Computed values

- (11-20) trigonal MgCd2STe2 surface (space group P3m1, trigonal), film 6.6 angstroms in thickness: PBEsol electron affinity 3.80 eV
- trigonal ScAgP2Se6 (space group P-31c, trigonal), 2D sheet, 1-layer: rVV10 electron affinity 4.16 eV